Computed values

Compound  Space group  Case  Theory  Remark  Result
(-111)-oriented F6 Fe1 Nb1 surface  P-1  terminated by F over 2 F  r²SCAN+U  -  surface energy 0.27 J/m²
(010)-oriented Ba2 In2 O5 surface  Pmm2  terminated by half a plane of InO over O  r²SCAN  -  surface energy 1.28 J/m²
(010)-oriented Co1 Ge1 Na2 O4 surface  Pc  terminated by O over NaCo, O and O  r²SCAN+U  -  outer atoms move out from slab middle (O) -0.07 Å
c-Zr3N4  I-43d  O_N center  r²SCAN with HSE06 band edges  -  transition level above valence band (+1/0) 1.56 eV; transition level below conduction band (+1/0) 0.00 eV
ordered Hf0.5Zr0.5O2  Pc  La_Hf-Y_Hf pair, an ordered alloy  HSE  -  binding energy (positive if they attract) (La_Hf(0) + Y_Hf(0) → La_Hf–Y_Hf(0)) 0.81 eV; binding energy (positive if they attract) (La_Hf(-1) + Y_Hf(-1) → La_Hf–Y_Hf(-2)) -0.18 eV
Ba2 Dy1 O6 Sb1  Fm-3m  Va_O center  r²SCAN with HSE06 band edges  further charges may be stable; 4f levels left out  transition level above valence band (+2/+1) 2.54 eV; transition level below conduction band (+2/+1) 3.10 eV; transition level above valence band (+1/0) 2.66 eV; transition level below conduction band (+1/0) 2.98 eV
Cu2Cd0.375Zn0.625GeS4  Pmn2_1  randomly mixed alloy  HSE  -  calculated band gap 1.73 eV
(011)-oriented monazite-type BiAsO4 surface  -  terminated by O over O and BiAs  r²SCAN  -  outer atoms move out from slab middle (O) -0.04 Å
Pb0.943Cd0.057Te  Fm-3m  random alloy  r²SCAN+rVV10  -  volume 33.8 Å³ per atom
ordered Hg0.5Cd0.5Se0.5S0.5  R3m  F_S center  HSE  -  transition level above valence band (+1/0) 0.69 eV; transition level below conduction band (+1/0) 0.00 eV
Bi1 O9 Sb3  P2_1/m  F_O center, site 2e at 0.11 0.25 0.99  r²SCAN with HSE06 band edges  further charges may be stable  unpaired electrons (charge +1) 0.00; unpaired electrons (charge 0) 1
TmAcWO6  P312  Tm on Ac's site  r²SCAN with HSE06 band edges  -  unpaired electrons outside 4f shells (charge +3) 1; unpaired electrons outside 4f shells (charge +2) 0.00; unpaired electrons outside 4f shells (charge +1) 1; unpaired electrons outside 4f shells (charge 0) 0.00
(110)-oriented Ga1 Pd2 Zr1 surface  Fm-3m  terminated by Ga1 Pd2 Zr1 over Ga1 Pd2 Zr1  r²SCAN  -  surface energy 1.44 J/m²
Z phase (CrNbN)  -  (111) slab, terminated by NbN over Cr  r²SCAN  -  tensile surface stress averaged over directions 1.6 N/m
Br6 Sr1 Th1  Pmma  Ta_Th center, in the growth that favours it most  r²SCAN+rVV10 with HSE06 band edges  -  formation energy with Fermi level in mid gap 1.88 eV
(100)-oriented Ir2 Pu1 Si2 surface  P4/nmm  terminated by Ir2 Pu1 Si2 over Ir2 Pu1 Si2  r²SCAN  -  outer atoms move out from slab middle (Pu) -0.05 Å; outer atoms move out from slab middle (Si) 0.07 Å